crystal, case, theory, remark, result
a-SiO2 with an OH site density of 4.1 sites/nm², "MoO2Cl2 adsorbed on a full inhibitor layer of (3-aminopropyl)triethoxysilane (bound by APTES + H* → SiC7H18NO2* + C2H6O; 1.4 per nm²), 1.45 nm² cell", transition-state theory on ωB97M-V//r2SCAN+rVV10, not checked against measurements; one patch of a glass that a learned potential made; the slab has a lower form; with estimated vibrations, Arrhenius activation energy of molecular desorption (400 °C) 0.94 eV; log10 of the rate constant of molecular desorption in s⁻¹ (250 °C) 9.3; log10 of the rate constant of molecular desorption in s⁻¹ (400 °C) 11.4; log10 of the rate constant of molecular desorption in s⁻¹ (550 °C) 12.6
clean copper (111) surface, "trihydrido(trimethylamine)aluminium adsorbed, 0.88 nm² cell", transition-state theory on rev-vdW-DF2//r2SCAN+rVV10, this method missed its lab check on desorption, Arrhenius activation energy of molecular desorption (250 °C) 1.40 eV; log10 of the rate constant of molecular desorption in s⁻¹ (150 °C) 0.4; log10 of the rate constant of molecular desorption in s⁻¹ (250 °C) 3.6; log10 of the rate constant of molecular desorption in s⁻¹ (350 °C) 5.7; log10 of the rate constant of molecular desorption in s⁻¹ (450 °C) 7.2
amorphous Si3N4 with 4.3 NH2 and 4.3 NH per nm², "HfCl4 adsorbed on a full inhibitor layer of 1,2-ethanedithiol (bound by ethanedithiol + NH2* → C2H5S2* + NH3; 3.4 per nm²), 1.16 nm² cell", transition-state theory on r2SCAN+rVV10, not checked against measurements; one patch of a glass that a learned potential made; the reference layer relaxed to a lower form; the slab has a lower form; with estimated vibrations, Arrhenius activation energy of molecular desorption (250 °C) 1.17 eV; log10 of the prefactor of molecular desorption in s⁻¹ (250 °C) 17.4; log10 of the rate constant of molecular desorption in s⁻¹ (150 °C) 3.4; log10 of the rate constant of molecular desorption in s⁻¹ (250 °C) 6.1; log10 of the rate constant of molecular desorption in s⁻¹ (350 °C) 7.9
a-Al2O3 with an OH site density of 7.2 sites/nm², "bis(ethylcyclopentadienyl)ruthenium adsorbed on a full inhibitor layer of acetic acid (bound by AcOH + OH* → C2H3O2* + H2O; 5.4 per nm²), 1.11 nm² cell", transition-state theory on optB88-vdW//r2SCAN+rVV10, not checked against measurements; crowded by its periodic images; one patch of a glass that a learned potential made; the reference layer relaxed to a lower form; the slab has a lower form; with estimated vibrations, Arrhenius activation energy of molecular desorption (250 °C) 0.94 eV; log10 of the rate constant of molecular desorption in s⁻¹ (150 °C) 7.1; log10 of the rate constant of molecular desorption in s⁻¹ (250 °C) 9.2; log10 of the rate constant of molecular desorption in s⁻¹ (350 °C) 10.7